Calculated properties

According to GGA-PBEsol, neutral Vac_{Ti} in monoclinic SrTiF5 (space group C2/c) (28-site supercell, all Δμ = 0 relative to the elemental phases) has an energy of formation of 2.76 eV. At the r²SCAN level, neutral H_{i} in monoclinic Pd4Ag2Cu3 (space group C2/m) (36-site supercell, all Δμ = 0 relative to the elemental phases) shows an energy of formation of -0.13 eV. At the GGA-PBEsol level, neutral Li_{i} in inverse spinel NiAl2O4 (space group Imma) (28-site supercell, all Δμ = 0 relative to the elemental phases) shows an energy of formation of 0.96 eV. According to HSE, neutral Zn_{Cd} in tetragonal CdZnSe2 (space group I-42d) (32-site supercell, all Δμ = 0 relative to the elemental phases) has an energy of formation of -0.11 eV. At the HSE level, neutral Sb_{P} (site 5 of 5) in monoclinic In4Al4P5Sb3 (space group Pm) (64-site supercell, all Δμ = 0 relative to the elemental phases) (remark: doubtful: it includes the strain energy of another functional's geometry) shows an energy of formation of 0.67 eV. According to SevenNet-0 (machine-learned potential), a neutral Nb-on-Ti antisite (site 1 of 3) in Ti3Ta2NbRu6 (space group P4mm) (24-atom cell, from the pure elements) has an energy of formation of 1.34 eV. According to PET-MAD-S 1.6 (machine-learned potential), a neutral Sn vacancy (next to 2 Ag, 1 Au and 3 Pd) in Pd2AuAgSn4 (space group P2/m) (32-atom cell, from the pure elements) has an energy of formation of 1.42 eV. According to MACE-MPA-0 (machine-learned potential), neutral Vac_{Te} (site 2 of 2) in orthorhombic SrAl2Te4 (space group Cccm) (28-site supercell, all Δμ = 0 relative to the elemental phases) has an energy of formation of 2.85 eV. At the r²SCAN level, neutral Vac_{Au} (14-fold site) in monoclinic BaAu8Cu4 (space group C2/m) (26-site supercell, all Δμ = 0 relative to the elemental phases) shows an energy of formation of 0.54 eV. According to TM, a neutral Bi-on-Te antisite (next to 2 Bi and 1 Sb) in Bi5SbS4Te5 (space group P1) (30-atom cell, from the pure elements) (remark: doubtful: it includes the strain energy of another functional's geometry) has an energy of formation of 0.57 eV. At the DFT-LDA level, a neutral Al-on-In antisite in InAl3P2As2 (space group P3m1) (72-atom cell, from the pure elements) (remark: doubtful: it includes the strain energy of another functional's geometry) shows an energy of formation of -0.71 eV. At the HSE level, neutral Vac_{Se} (site 1 of 3) in monoclinic Sc6PtSe5 (space group C2/m) (36-site supercell, all Δμ = 0 relative to the elemental phases) (remark: doubtful: it includes the strain energy of another functional's geometry) shows an energy of formation of 4.42 eV. According to rVV10, neutral O_{i} in monoclinic Ge3As2P (space group C2/m) (36-site supercell, all Δμ = 0 relative to the elemental phases) has an energy of formation of -2.07 eV. According to MS-B86bl, neutral Vac_{Te} (site 3 of 3) in trigonal Mo2STe3 (space group P3m1) (24-site supercell, all Δμ = 0 relative to the elemental phases) (remark: doubtful: it includes the strain energy of another functional's geometry) has an energy of formation of 2.31 eV. According to DFT-LDA, neutral Se_{Sn} in rhombohedral SnGe4S2Se3 (space group R3m) (40-site supercell, all Δμ = 0 relative to the elemental phases) has an energy of formation of 1.67 eV. At the HSE level, neutral Ni_{In} (11-fold site) in hexagonal Sc3Ni2In4 (space group P-6) (27-site supercell, all Δμ = 0 relative to the elemental phases) (remark: doubtful: it includes the strain energy of another functional's geometry) shows an energy of formation of 0.25 eV.